Computed values

Crystal  Symmetry  System  Functional  Computed energy band gap [eV]  measured
CdZn2SSe2  Cm  -  rVV10  0.87  -
Sc₃Te₂S₂  C2/m  -  HSE06  0.00  -
PbSn5Se6  C2/m  -  GGA-PBEsol  0.00  -
MoIr  P4/mmm  (110) surface, 9.7 Å film  HSE06  0.00  bulk MoIr (Pmma): band gap 0 eV (a metal, no gap)
MgCdSn8Te10  P4/m  -  sX-LDA  0.00  -
RuSbAs  P21/c  -  HISS+SOC  1.03  -
Ru₄RhAl₅  -  slab model of the (110) surface, ≈9-Å-thick layer, film plane {310} in the underlying cubic frame  GGA-PBEsol  0.00  -
InAl₄P₂As₃(010) surface  Cm  film thickness 8.0 Å  HISS  2.24  -
HfZrMoIr  F4̄3m  -  GGA-PBEsol  0.00  -
WMo₂Ge₆(010) surface  Immm  film thickness 12.3 Å  HSEsol  0.00  -
In₃GaAl₄SbAs₇  Pm  -  evGW0@r²SCAN  0.92  -
Ru₂Rh₃Pt₂  C2/m  -  HSE12s  0.00  -